Simulation summary

transition-state theory on rev-vdW-DF2//r2SCAN+rVV10 gives the reaction Ru(tmm)(CO)3 → Ru(tmm)(CO)2* + CO* (Ru(tmm)(CO)3 = tricarbonyl(trimethylenemethane)ruthenium) at a full inhibitor layer of iodoethane (bound by EtI → C2H4* + I* + ½ H2; 2.5 per nm²), less one molecule per cell, on pristine Ru(0001) (1.57 nm² cell, gas at 10 Pa) (remark: not checked against measurements; from a constrained structure, not a true saddle; the inhibitors move aside, over an unknown barrier; the product can fall back, so it assumes a further step that takes 1 s; with estimated vibrations) a lg(r_net / s⁻¹) per site, competing pathways excluded, T = 150 °C of -2.5, a lg(r_net / s⁻¹) per site, competing pathways excluded, T = 250 °C of -2.0 and a lg(r_net / s⁻¹) per site, competing pathways excluded, T = 350 °C of -1.7.
r2SCAN+rVV10 gives a vacancy of B beside an adatom of H in free-standing monolayer h-BN (remark: a lower bound, as the guest's own compounds aren't counted; not checked against measurements) an energy of formation when neutral, boron-rich, taking hydrogen from H2 gas of 7.30 eV and an energy of formation when neutral, nitrogen-rich, taking hydrogen from H2 gas of 4.62 eV.
transition-state theory on rev-vdW-DF2//r2SCAN+rVV10 gives the reaction O-H* + TiBr4 → O-TiBr3* + HBr on methylated amorphous SiO2 (a model of SiOCH), with 2.8 Si-CH3 and 1.4 OH per nm² (1.45 nm² cell, gas at 10 Pa) (remark: this method missed its lab check on sticking probabilities; one patch of a glass that a learned potential made; the slab may have a lower form) an Arrhenius activation energy Ea with the adsorbed state as initial state, T = 250 °C of 0.31 eV, a log10 of the rate constant from the adsorbed state in s⁻¹ at 250 °C of 9.9, a log10 of the backward rate constant (s⁻¹) at 250 °C of 6.9 and a decadic logarithm of the reaction probability per incident molecule at 250 °C of -4.6.
RPBE-D3//r2SCAN+rVV10 gives PH3 adsorbed on hydroxylated rutile SnO2(110), with 4.7 terminal OH and 4.7 bridging OH per nm² (coverage 0.78 per nm², intact) (remark: not checked against measurements; depends on the slab's thickness) an adsorption energy (negative if bound) of -0.26 eV.
B2GP-PLYP-D3(BJ)//ωB97X-D3(BJ) gives the gas-phase dissociation CoEt(CO)3 → CoEt(CO)2 + CO (remark: not checked against measurements) a bond dissociation energy at 0 K of 1.53 eV.
RPBE//rev-vdW-DF2 gives CH3CCHCCH2 adsorbed on NiAl(110) exposing both Al and Ni atoms (remark: the same calculation in rev-vdW-DF2 missed its lab check) a formation energy referenced to gas-phase CH4 and H2 of 7.14 eV.
LAK ΔSCF on r2SCAN geometries predicts that an O atom (neighbours Zn at 2.02 Å (which has 4 O), Zn at 2.06 Å (4 O), Zn at 2.08 Å (4 O), In at 2.13 Å (5 O); 2.32 Å from the defect) at an O vacancy (charge +2; the missing O was bonded to 3 In and 2 Zn; nearest metals Zn at 2.2 Å, In at 2.4 Å, In at 2.4 Å, Zn at 2.4 Å and In at 2.6 Å) in amorphous oxide of In and Zn in the atomic ratio 1:2 (remark: not checked against measurements; a learned potential made the glass; without the cell's charged background, about 0.2 eV higher per unit of positive charge) has a XPS chemical shift ΔEb of the O 1s level relative to its mean in the defect-free film of 0.53 eV.
r2SCAN+rVV10 gives the reaction AlMe3 → C3H8Al* + H* (by C-H scission; AlMe3 = trimethylaluminium) on pristine Mo(110) (1.12 nm² cell) (remark: this method missed its lab check on barriers; a lower path may exist) a transition-state energy relative to the separated reactants of -1.63 eV.
ωB97M-V/SMD//B3LYP-D4 predicts that the first intermediate in the aqueous cleavage of the Ge-O bond of Ge(OH)2F-OGe(OH)3 (a cluster model of GeO2) by H2O2 (keeping its O-O bond) (3 further explicit waters, etchant at 1 mol/L, associative path; at this point: adduct) has a WBI(Ge–O_leaving) of 0.68, an IAO charge on the central Ge atom of 1.76 e and a leaving-oxygen IAO charge of -0.94 e.
ωB97X-D3(BJ) predicts that gaseous MoCl5⁺ (singlet, cation of: molybdenum pentachloride) has a vibrational zero-point energy of 0.204 eV, a lowest harmonic vibrational frequency of 32 1/cm and a highest harmonic frequency of 488 1/cm.
DFT-PBEsol predicts that TiO2 (rutile) ((111) film strained 25% of the way to the lattice of IrO2, space group C2/m, the ideal rutile cell's axes a ≤ b) (remark: the same calculation in r2SCAN+rVV10 missed its lab check; its symmetry isn't settled; r2SCAN+rVV10 missed a lab check of how strain shifts anatase's soft mode; undoped rutile TiO2 comes out much too soft) has a frequency of the a-polarised soft phonon of 86 1/cm, a soft-mode frequency ωs in the b direction of 86 1/cm, a soft phonon frequency for polarization along c of 65 1/cm, a soft-mode fraction of the ionic dielectric constant along a of 0.19, a relative contribution of the soft mode to the lattice dielectric constant along b of 0.19 and a fractional soft-mode contribution to ε_ion along c of 0.56.
rev-vdW-DF2//r2SCAN+rVV10 gives the etch step HF(g) → F (on 1 Si) + H (on 1 N) (HF splitting its H-F bond, starting over Si and N) on Si3N4(0001) (β phase, bare surface) (1.50 nm² cell) (remark: not checked against measurements; the surface is metastable, as it has a lower form) a product energy with respect to the separated reactants of -3.48 eV and a reaction energy of the same dissociation from separated reactants to the lowest-energy product found (bonding may differ from the equation) of -3.90 eV.
DFT-PBEsol predicts that Zn and Ti co-doped wurtzite AlN (4.17% and 4.17% of cation sites, respectively) (stress-free, one quasi-random Al44Zn2Ti2N48 cell, uniform polarization reversal through the layered hexagonal structure) (remark: the same calculation in r2SCAN+rVV10 missed its lab check; real films switch at far lower fields) has an intrinsic coercive field from the maximum slope of the switching path, forward of 24.6 MV/cm and a backward intrinsic coercive field (maximum-slope estimate from the switching path) of 24.3 MV/cm.
scalar-relativistic MP2 predicts that a neutral Co atom interacting with a neutral Kr atom in vacuum (lowest electronic state found, classical scattering by the repulsive part of the potential, by centre-of-mass energy) (remark: not checked against measurements; less sure, as one determinant describes the pair poorly; far from CCSD(T), as second order isn't enough) has a momentum-transfer cross section at 100 eV of 3.71 Å², a momentum-transfer cross section at 300 eV of 2.35 Å², a momentum-transfer cross section at 1000 eV of 1.31 Å² and a momentum-transfer cross section at 3000 eV of 0.663 Å².
DFT-r2SCAN gives an In atom (bonded to 5 O and 1 H; to 5 O without the defect; 1.98 Å from the defect) at interstitial H (charge -1; as H on metal; nearest metals In at 1.7 Å, In at 2.0 Å, Ga at 3.2 Å, Ga at 3.5 Å and In at 3.5 Å) in amorphous oxide of In and Ga in the atomic ratio 1:1 (remark: not checked against measurements; a learned potential made the glass; usually not the lowest form at this charge; includes a lasting rearrangement of the glass; without the cell's charged background, about 0.2 eV higher per unit of positive charge; with the core hole its sign may differ) an initial-state contribution to the In 1s binding energy shift from the average over In atoms in the defect-free film of -0.08 eV and a change in the atom's initial-state In 1s binding energy on introducing the defect of 0.40 eV.
r2SCAN + a Boltzmann size-effect model gives CdAu3 (Pm-3m) ((110) top surface, current along [001], single crystal with fully diffuse surfaces) (remark: not checked against measurements; its bulk resistivity comes from a calculation that missed its lab check) a resistivity of a 5 nm wide square wire at 295 K of 24.8 micro-ohm cm, a resistivity of a 10 nm wide square wire at 295 K of 15.3 micro-ohm cm and a resistivity of a 20 nm wide square wire at 295 K of 10.5 micro-ohm cm.
rev-vdW-DF2//r2SCAN+rVV10 gives the etch reaction CoCl2(s) + CH3OH(g) → CoCl(OCH3)(g) + HCl(g) of bulk CoCl2 (R-3m) (remark: only r2SCAN+rVV10 has a lab check's verdict) an overall reaction energy, normalized per atom removed of 2.39 eV.
r2SCAN+rVV10 predicts that H2Se(ads) on clean W(110) (coverage 0.88 per nm², intact) (remark: at best metastable, as a reacted form is lower in r2SCAN+rVV10) has an E_def,surf of 0.09 eV, a distortion energy of the adsorbate, E_dist,ads of 0.03 eV, an interaction energy between the deformed adsorbate and the deformed surface of -1.34 eV, an adsorption energy contribution from nonlocal vdW correlation of -0.28 eV, a ΔZPVE upon adsorption of 0.06 eV and a maximum harmonic frequency of the adsorbate of 2119 1/cm.
PBE0-D3(BJ)//ωB97X-D3(BJ) gives gaseous SiCl2(SMe2) (name: dichloro(dimethyl sulfide)silicon) (remark: not checked against measurements) a vertical IP of 8.17 eV, an adiabatic ionization potential of 7.44 eV, an AEA (anion consists of loosely bound fragments) of 0.77 eV and a vertical detachment energy (VDE) of the anion as a loosely bound fragment complex of 1.82 eV.
DFT-r2SCAN predicts that an O atom (bonded to 1 In, 1 Ga and 1 Zn; 3.34 Å from the defect) at an O vacancy holding one H (charge -1; as H on metal; the missing O was bonded to 1 In and 2 Zn; nearest metals Zn at 1.9 Å, Zn at 1.9 Å, In at 2.5 Å, Zn at 3.0 Å and Ga at 3.1 Å) in amorphous InGaZnO_x (In/Ga/Zn molar ratio 1/1/4) (remark: not checked against measurements; a learned potential made the glass; metals trap two of the electrons, and in HSE06 such forms are almost never as stable as charge +1; includes a lasting rearrangement of the glass; without the cell's charged background, about 0.2 eV higher per unit of positive charge; with the core hole its sign may differ) has an initial-state contribution to the O 1s binding energy shift from the average over O atoms in the defect-free film of 0.18 eV and a change in the atom's initial-state O 1s binding energy on introducing the defect of 0.07 eV.
r2SCAN-D4//ωB97X-D3(BJ) predicts that the gas-phase dissociative electron attachment e⁻ + Zr(NH2)3(NMe2) → Zr(NH2)3⁻ + NMe2 (remark: not checked against measurements) has a thermodynamic threshold (T = 0 K) of 3.49 eV.
DFT-HSE06 predicts that an In vacancy in ZnGaInO4 (P2/m) (Ga and Zn ordered in rows, charge -1, spin 1, on the In site with 6 O at a mean 2.19 Å, about C2h symmetry, nucleus: In with 6 O at 2.09 to 2.26 Å, 2.23 Å from the atom with the most spin, mean of 4 alike) (remark: this charge is never the stable one; the isotropic part lacks core polarization) has a principal ¹¹⁵In hyperfine coupling constant of smallest magnitude of -38.3 MHz, an intermediate-magnitude principal value of the ¹¹⁵In hyperfine tensor of -38.7 MHz and a largest-magnitude principal component of the indium-115 hyperfine interaction of -41.7 MHz.
LAK + defect scattering theory gives O in an interstitial position in AlPd (P213) (remark: not checked against measurements) a residual resistivity increase per at.% of defects, dilute limit of 44.8 μΩ cm per at.%.
transition-state theory on r2SCAN+rVV10 gives the reaction O-H* + Hf(NEtMe)4 → O-Hf(NEtMe)3* + HNEtMe (Hf(NEtMe)4 = tetrakis(ethylmethylamido)hafnium) at a full inhibitor layer of (dimethylamino)trimethylsilane (bound by SiMe3(NMe2) + H* → SiC3H9* + C2H7N; 2.5 per nm²), less one molecule per cell, on a-HfO2 slab with 6.7 surface OH per nm² (1.19 nm² cell, gas at 10 Pa) (remark: not checked against measurements; one patch of a glass that a learned potential made; the top may be a constrained point on the way into the layer; with estimated vibrations) a log10 of the backward rate constant (s⁻¹) at 250 °C of 3.5 and a decadic logarithm of the reaction probability per incident molecule at 250 °C of -6.5.
CCSD(T)//ωB97X-D3(BJ) predicts that the gas-phase dissociative ionization e⁻ + GaH2(NEtMe) → GaH2 + NEtMe⁺ (rearranged) + 2 e⁻ (remark: not checked against measurements) has a thermodynamic threshold (T = 0 K) of 8.76 eV.
ωB97M-V/C-PCM//B3LYP-D4 predicts that the splitting of the silicon model compound SiH2(SiH3)-SiH3 at the Si-Si bond by the F⁻ anion in water (1 further explicit water, etchant at 1 mol/L, associative path) (remark: this method missed its lab check; no saddle was found, so a constrained structure stands in for it; with so few waters the separated reactants lie too high, so the etchant seems too reactive) has a Gibbs free energy of TS3 (Si-O bond formation) relative to the separated reactants at 25 °C of 55.0 kJ mol⁻¹.
ωB97M-V without VV10//ωB97X-D3(BJ) predicts that gaseous AlMe(O2CH) (name: (formato)(methyl)aluminium) (remark: not checked against measurements) has an isotropic static electronic polarizability of 9.89 Å3.
DFT-r2SCAN predicts that an interstitial O2 molecule in amorphous Ga-Zn oxide (Ga:Zn = 1:1) (at a site beside a void where it rests at charge 0 as a triplet O2 molecule, with O bonded to no metal, and O bonded to Zn at 2.39 Å) (remark: a learned potential made the glass; not checked against measurements, and a related check on crystals missed; one site in one model) has an effective Hubbard correlation energy U of the defect of -0.15 eV.
LAK on r2SCAN geometries predicts that an O atom (bonded to 1 In, 2 Ga and 1 Zn; 3.15 Å from the defect) at an O vacancy holding two H (charge +2; as one H on metal and a hydroxyl; the missing O was bonded to 1 Ga and 3 Zn; nearest metals Zn at 1.8 Å, Zn at 1.9 Å, Zn at 2.1 Å, Ga at 2.4 Å and In at 3.4 Å) in amorphous InGaZnO_x (In/Ga/Zn molar ratio 1/2/1) (remark: such values missed their lab check; a learned potential made the glass) has a ¹⁷O quadrupole coupling constant (C_Q) of 1.41 MHz.
LAK on r2SCAN geometries gives an In atom (bonded to 6 O; 2.89 Å from the defect) at interstitial H (charge -1; as a hydroxyl; nearest metals Ga at 2.5 Å, In at 2.6 Å, In at 2.9 Å, Ga at 3.0 Å and In at 3.1 Å) in amorphous oxide of In and Ga in the atomic ratio 3:1 (remark: such values missed their lab check, which had only other elements; a learned potential made the glass; metals trap two of the electrons, and in HSE06 such forms are almost never as stable as charge +1; the sign means little, as η is near 1) a ¹¹⁵In quadrupolar coupling constant C_Q of -152 MHz.
PBEsol ΔSCF on r2SCAN+rVV10 geometries gives a surface N atom (bonded to 5 Ti, and to Mo of the adsorbate; level with the adsorbate-free surface's top heavy atom) beside the adsorbed product of the step MoO2Cl2 → MoO2Cl* + Cl* on clean TiN(100) (coverage 0.86 per nm²) (remark: its lab check passed, but had no case like this; the product may have lower forms) a N 1s binding energy (referenced to the Fermi level, calibrated to one measured line) of 397.72 eV and a N 1s relative binding energy (substrate line set to zero) of 0.29 eV.
r2SCAN with a full core hole gives an O atom (of a hydroxyl; neighbours Ga at 1.96 Å (which has 4 O), In at 2.27 Å (6 O), In at 2.30 Å (6 O); H at 1.001 Å; 1.0 Å from the defect) at interstitial H (charge +1; as a hydroxyl; nearest metals Zn at 2.4 Å, In at 2.6 Å, Ga at 2.6 Å, In at 2.8 Å and In at 3.1 Å) in amorphous In-Ga-Zn oxide (In:Ga:Zn = 5:1:3) (remark: such values missed their lab check; a learned potential made the glass) an O K-edge XANES onset shift (same atom, with defect minus without) of 1.78 eV and an E_centroid(with defect) − E_centroid(without defect) for the same atom's O K-edge absorption of 1.23 eV.